First-principles data

H interstitial in amorphous Ga-Sn-Zn-O (Ga:Sn:Zn = 1:2:4), charge state q = -1, hydroxyl with r(O–Zn) = 2.04, 2.08 Å and r(H···O) = 1.71 Å to the next O / r2SCAN (remark: a learned potential made the glass; this method's wavenumbers just missed their lab check) / harmonic O–H stretch wavenumber 3351 cm-1 / d(O–H) 0.983 Å / Bader charge on H 0.59 e
hydrogen interstitial (H_i) in amorphous In-Si oxide with In:Si = 5:1, charge +1, H bonded to an O whose In neighbours lie at 2.14, 2.14, 2.32 Å, next O at 1.55 Å from the H / r2SCAN (remark: a learned potential made the glass; this method's wavenumbers just missed their lab check) / harmonic O–H stretch wavenumber 2708 cm-1 / d(O–H) 1.015 Å / Bader charge on H 0.63 e
H interstitial in amorphous Al-Sn-Zn-O (Al:Sn:Zn = 1:2:4), charge state q = -1, hydroxyl with r(O–Zn) = 1.92, 1.94 Å and r(H···O) = 1.88 Å to the next O / r2SCAN (remark: a learned potential made the glass; this method's wavenumbers just missed their lab check) / harmonic O–H stretch wavenumber 3480 cm-1 / d(O–H) 0.978 Å / Bader charge on H 0.59 e
H interstitial in amorphous In-Ga-Sn-O (In:Ga:Sn = 1:1:1), -1 charge state, Ga–OH–In hydroxyl, d(Ga–O) = 1.92 Å, d(In–O) = 2.22 Å, d(H···O) = 2.51 Å to the next O / r2SCAN (remark: a learned potential made the glass; this method's wavenumbers just missed their lab check) / harmonic O–H stretch wavenumber 3692 cm-1 / d(O–H) 0.970 Å / Bader charge on H 0.59 e
interstitial H in amorphous InGaZnO4 of low density (5.53 g/cm³), charge +1, as a hydroxyl whose O is bonded to In at 2.18 Å, In at 2.25 Å, with the next O 2.52 Å from H / r2SCAN (remark: a learned potential made the glass; this method's wavenumbers just missed their lab check) / harmonic O–H stretch wavenumber 3734 cm-1 / d(O–H) 0.967 Å / Bader charge on H 0.57 e